Computed values

Within DFT (r2SCAN), substitutional Sb on the Mo site in amorphous Mo2C (avg. over sites) (remark: not checked against measurements; a learned potential made the glass; some hops differ from the host atom's; only 2 sites gave a value; sites were chosen for an easy hop of the host's atom) is found to have an activation energy of the vacancy hop relative to Mo's own (barrier difference less binding) of -0.82 eV.
Within DFT (r2SCAN), a free-standing (110) nanofilm (thickness 3.95 nm) of OsSi (Pm-3m, #221) (thickness of 19 atomic planes) is found to have a relaxed interlayer spacing (layers 1 and 2 from the top) of 2.067 Å, a relaxed interlayer spacing (layers 2 and 3 from the top) of 2.077 Å and a relaxed interlayer spacing (layers 3 and 4 from the top) of 2.078 Å.
O in a subsurface interstitial site of stepped Rh(211) (O coverage 5.6 atoms/nm² (4 per cell), most weakly bound atom at its most stable subsurface site within 2.15 Å of the surface, the rest staying adsorbed) was studied in r2SCAN+rVV10 on rescaled rev-vdW-DF2 geometries (remark: the same calculation in rev-vdW-DF2 missed its lab check on pure metals; the slab may have a lower magnetic state), where its energy relative to O on the surface equals 1.98 eV.
The vacancy–Ca complex (Vac_Al–Ca_Al) in wurtzite AlN (overall spin moment 0 μB when the defect charge is 0, 1 μB when it is -1) was studied in HSE06 + one-dimensional multiphonon theory (remark: a lower electronic state was found; other routes probably dominate; such values missed their lab check badly, and real capture can be far faster), where its direct multiphonon capture cross-section at 300 K (hole capture at charge -1) equals 1.7e-18 cm², its direct multiphonon capture cross-section at 150 K (hole capture at charge -1) equals 2.2e-18 cm², its direct multiphonon capture cross-section at 450 K (hole capture at charge -1) equals 2e-18 cm², its direct multiphonon capture coefficient at 300 K (hole capture at charge -1) equals 1.6e-11 cm³/s and its activation energy of the capture cross-section near 300 K (hole capture at charge -1) equals 0.00 eV.